Calculations on a nitrogen atom occupying a carbon lattice site in C$_2$Zr$_3$ (R$\bar{3}$c, rhombohedral) (x_N = 25%) with r2SCAN yield a density of states within about 0.4 eV of the Fermi level of 0.597 states/eV per atom.
Calculations on Hf3ZrTe3S2Se3 (Cm) with r2SCAN (remark: doubtful) yield a density of states within about 0.4 eV of the Fermi level of 0.092 states/eV per atom.
Calculations on neutral hydrogen in an interstitial position in fcc Ru (27 atoms/cell) with RPBE yield a density of states within about 0.4 eV of the Fermi level of 1.002 states/eV per atom.
Calculations on CN$_3$Ta$_2$W$_2$ (Fmm2, orthorhombic) with PBEsol yield a density of states within about 0.4 eV of the Fermi level of 0.230 states/eV per atom and an energy of mixing from TaWN2 and TaWC2 in the Pmm2 structure of -148.2 meV/atom.
Calculations on Hf$_3$Si$_2$ (P4/mbm, tetragonal) with vdW-DF2 yield a density of states within about 0.4 eV of the Fermi level of 0.671 states/eV per atom.
Calculations on a neutral aluminum vacancy defect (site 2 of 2) in Al$_2$Ga$_4$N$_5$P (P3m1, trigonal) (36 atoms/cell) with PBE yield a density of states within about 0.4 eV of the Fermi level of 0.150 states/eV per atom.
Calculations on Sr substituting for La in LaCrGe3 (P63/mmc) (25% Sr) with PBEsol yield a density of states within about 0.4 eV of the Fermi level of 0.350 states/eV per atom, a spin polarisation near the Fermi level of -14.29 %, a net spin moment of the cell of 5.758 μB and a largest spin moment on one atom of 1.636 μB.
Calculations on a gallium atom occupying a silicon lattice site (next to 3 C and 1 Si) in C$_2$Ge$_3$Si$_3$ (R3m, rhombohedral) (1/12 substitution) with GFN1-xTB (tight binding) yield a density of states within about 0.4 eV of the Fermi level of 0.092 states/eV per atom.
Calculations on Y3InAs2Br6 (Fmmm) with PBEsol yield a density of states within about 0.4 eV of the Fermi level of 0.377 states/eV per atom.
Calculations on a neutral silver vacancy defect in α′-Ag$_3$In (32 atoms/cell) with r2SCAN (remark: doubtful) yield a density of states within about 0.4 eV of the Fermi level of 0.325 states/eV per atom.
With LDA, we obtain for a gold atom occupying a platinum lattice site in AgCuPt (P3m1, trigonal) (x_Au = 11.1%) a density of states within about 0.4 eV of the Fermi level of 0.385 states/eV per atom.
With PBEsol, we obtain for Mo$_2$W (C2/m, monoclinic) a density of states within about 0.4 eV of the Fermi level of 0.576 states/eV per atom.
With LAK, we obtain for the neutral yttrium self-interstitial in rock-salt AsY (32 atoms/cell) a density of states within about 0.4 eV of the Fermi level of 0.200 states/eV per atom.
Calculations on a titanium atom occupying a tin lattice site in AgSe$_2$Sn (R$\bar{3}$m, rhombohedral) (x_Ti = 25%) with r2SCAN yield a density of states within about 0.4 eV of the Fermi level of 0.277 states/eV per atom.
Calculations on CoSi$_3$Th (I4mm, tetragonal) with PBEsol yield a density of states within about 0.4 eV of the Fermi level of 0.378 states/eV per atom.
Calculations on Te (P4/mmm, tetragonal) with r²SCAN+rVV10 yield a density of states within about 0.4 eV of the Fermi level of 0.559 states/eV per atom.
Calculations on a hafnium atom occupying a titanium lattice site (15-fold site) in Co$_2$NiSi$_3$Ti$_3$ (Amm2, orthorhombic) (1/12 substitution) with r2SCAN yield a density of states within about 0.4 eV of the Fermi level of 0.649 states/eV per atom.
With PBE+D3(BJ), we obtain for a neutral selenium vacancy defect (site 9 of 10) in Hf$_2$Se$_{10}$Ta$_2$Ti (P3m1, trigonal) (45 atoms/cell) a density of states within about 0.4 eV of the Fermi level of 0.362 states/eV per atom.
With PBE, we obtain for ZrTiH2 (Pmmm) a density of states within about 0.4 eV of the Fermi level of 0.629 states/eV per atom.
With rSCAN, we obtain for Hf$_4$N$_5$Ti (R$\bar{3}$m, rhombohedral) a density of states within about 0.4 eV of the Fermi level of 0.322 states/eV per atom.
Calculations on N$_2$TaW (Pmm2, orthorhombic) with PBE yield a density of states within about 0.4 eV of the Fermi level of 0.393 states/eV per atom.
With PBE, we obtain for neutral aluminum on the copper site in khatyrkite (Al$_2$Cu) (24 atoms/cell) a density of states within about 0.4 eV of the Fermi level of 0.309 states/eV per atom.
Calculations on Hf$_4$Se$_9$TeZr (P3m1, trigonal) with PBE+D3(BJ) (remark: doubtful) yield a density of states within about 0.4 eV of the Fermi level of 0.137 states/eV per atom.
With PBE+D3(BJ), we obtain for GeSSe (P3m1) a density of states within about 0.4 eV of the Fermi level of 0.230 states/eV per atom.
With WC, we obtain for Sn substituting for Bi in InBi (P4/nmm) (25% Sn) a density of states within about 0.4 eV of the Fermi level of 0.449 states/eV per atom.
With LDA, we obtain for Al$_3$C$_3$In (P$\bar{6}$m2, hexagonal) a density of states within about 0.4 eV of the Fermi level of 0.257 states/eV per atom.
Calculations on the neutral niobium vacancy (5-fold site) in C1 Mo1 N2 Nb3 (I4mm) (35-atom simulation cell) with PBEsol yield a density of states within about 0.4 eV of the Fermi level of 0.508 states/eV per atom.
Calculations on Mg substituting for Pb in Ti3Pb (P63/mmc) (under +1.2% of biaxial strain in the (0001) plane, 25% Mg) with r²SCAN+rVV10 yield a density of states within about 0.4 eV of the Fermi level of 1.091 states/eV per atom.
Calculations on beta-brass (CuZn) with rSCAN yield a density of states within about 0.4 eV of the Fermi level of 0.233 states/eV per atom.
With PBEsol, we obtain for C$_2$CdSnZr$_4$ (P$\bar{6}$m2, hexagonal) a density of states within about 0.4 eV of the Fermi level of 0.473 states/eV per atom.
Calculations on NiSi2 (Fm-3m) with LDA yield a density of states within about 0.4 eV of the Fermi level of 0.286 states/eV per atom.
With PBEsol, we obtain for neutral boron in an interstitial position in Li$_{11}$Mg (P$\bar{6}$m2, hexagonal) (48 atoms/cell) a density of states within about 0.4 eV of the Fermi level of 0.442 states/eV per atom.